{"compound": "gaseous SeH(tBu)", "system": "name: (tert-butyl)hydridoselenium", "method": "ωB97X-D3(BJ)", "Se–H distance (center to ligand) [Å]": 1.467, "Se–C distance (center to ligand) [Å]": 1.971, "C–Se–H angle [°]": 96}
{"compound": "gaseous SeH", "method": "PBE0-D3(BJ)", "Se-H internuclear separation (center-ligand) [Å]": 1.468, "intrinsic atomic orbital charge on the central Se [e]": -0.09, "Q_Bader of the central Se [e]": 0.09}
{"compound": "gaseous SeHCl", "system": "name: chlorohydridoselenium", "method": "ωB97X-D3(BJ)", "internuclear separation R(Se–H) [Å]": 1.466, "internuclear separation R(Se–Cl) [Å]": 2.155, "Cl–Se–H angle [°]": 95}
{"compound": "gaseous SeHEt⁺", "system": "doublet, cation of: ethylhydridoselenium", "method": "ωB97X-D3(BJ)", "Se–H distance (center to ligand) [Å]": 1.476, "Se–C distance (center to ligand) [Å]": 1.936, "C–Se–H angle [°]": 97}
{"compound": "gaseous SeHF⁻", "system": "doublet, anion of: fluorohydridoselenium", "method": "ωB97X-D3(BJ)", "internuclear separation R(Se–H) [Å]": 1.461, "internuclear separation R(Se–F) [Å]": 2.279, "F–Se–H angle [°]": 82}
{"compound": "gaseous SeHMe", "method": "PBE0-D3(BJ)", "Se-H internuclear separation (center-ligand) [Å]": 1.466, "Se-C internuclear separation (center-ligand) [Å]": 1.948, "intrinsic atomic orbital charge on the central Se [e]": -0.02, "Q_Bader of the central Se [e]": 0.17}
{"compound": "gaseous SeH(NMe2)⁺", "system": "doublet, cation of: (dimethylamido)hydridoselenium", "method": "ωB97X-D3(BJ)", "Se–H distance (center to ligand) [Å]": 1.468, "internuclear separation R(Se–N) [Å]": 1.776, "H–Se–N angle [°]": 95}
{"compound": "gaseous SeH(OiPr)⁺", "system": "doublet, cation of: hydrido(isopropoxo)selenium", "method": "ωB97X-D3(BJ)", "remark": "the ion is at best metastable", "Se–H distance (center to ligand) [Å]": 1.479, "internuclear separation R(Se–O) [Å]": 1.704, "H–Se–O angle [°]": 92}
{"compound": "gaseous SeH(CF3)", "system": "name: hydrido(trifluoromethyl)selenium", "method": "ωB97X-D3(BJ)", "internuclear separation R(Se–H) [Å]": 1.463, "internuclear separation R(Se–C) [Å]": 1.951, "C–Se–H angle [°]": 92}